CsHg3Bi (2 1 3) surface (I4mm) | r2SCAN+rVV10 | surface energy: 0.38 J/m²
Sr5Al5Sn (11-20) surface (P-6m2) | DFT-r2SCAN | surface energy: 0.71 J/m²
ScZr2N3 (1 0 5) surface (Immm) | DFT-r2SCAN | surface energy: 1.97 J/m²
Y2ZrO5 (C2/c), (10-1) surface | DFT-r2SCAN (remark: perhaps lowered by a distortion) | surface energy: 1.32 J/m²
Ti2GaGe3 (1 0 4) surface (Amm2) | DFT-r2SCAN | surface energy: 1.42 J/m²
Mo2C (1 1 1) surface (Pbcn) | DFT-r2SCAN | surface energy: 2.73 J/m²
PbSb2O6-type SrSb2O6 (0001) surface (P-31m) | DFT-r2SCAN (remark: may be polar) | surface energy: 2.20 J/m²
Cu2In2SiS6 (1 1 -1) surface (Cc) | r2SCAN+rVV10 | surface energy: 0.50 J/m²
Hf4GaN2 (P63/mmc), (0001) surface | DFT-r2SCAN | surface energy: 2.08 J/m²
CsSb2F7 (C2/c), (31-1) surface | DFT-r2SCAN | surface energy: 0.19 J/m²
Nd3NTe3 (1 0 1) surface (Pnma) | DFT-r2SCAN | surface energy: 0.33 J/m²
V3Mo3Si2 (R32), (10-10) surface | DFT-r2SCAN | surface energy: 2.97 J/m²
TiTa4B6 (1 0 1) surface (Cmmm) | DFT-r2SCAN | surface energy: 3.36 J/m²
Nb13In3 (1 0 0) surface (Fm-3) | DFT-r2SCAN | surface energy: 2.20 J/m²
orthorhombic TiNiSi (2 0 1) surface, spin-paired calculation | DFT-r2SCAN | surface energy: 2.62 J/m²
Mg5SeS4 (0 0 1) surface (I4/mmm) | DFT-r2SCAN | surface energy: 0.39 J/m²
Hg2Cd2ZnSe5 (3 0 -1) surface (C2) | r2SCAN+rVV10 | surface energy: 0.42 J/m²
CoNi2 (0 0 1) surface (Immm) | DFT-r2SCAN | surface energy: 2.56 J/m²
MgZnGe2As4 (1 0 1) surface (I-4) | r2SCAN+rVV10 | surface energy: 0.82 J/m²
Ca2Pt6As3 (11-20) surface (P-62m) | DFT-r2SCAN | surface energy: 1.06 J/m²
Hf2InN (20-23) surface (P63/mmc) | DFT-r2SCAN | surface energy: 1.66 J/m²
BaGa2As2 (2 1 0) surface (P2/m) | DFT-r2SCAN | surface energy: 0.40 J/m²
HfTiIr (0 1 3) surface (Imma) | DFT-r2SCAN | surface energy: 2.51 J/m²
Tb2PbN (10-11) surface (P63/mmc) | DFT-r2SCAN | surface energy: 1.14 J/m²